Task: estimate the HSE06 on r²SCAN geometries result for an O atom (bonded to 1 Ga and 2 Zn; 3.27 Å from the defect) at interstitial H (charge +1; as a hydroxyl; nearest metals Ga at 2.4 Å, Zn at 2.7 Å, Zn at 2.9 Å, Zn at 2.9 Å and Ga at 3.1 Å) in low-density amorphous InGaZnO4 (5.24 g/cm³) (remark: such values missed their lab check; a learned potential made the glass).
Answer: ¹⁷O QCC (C_Q) 5.39 MHz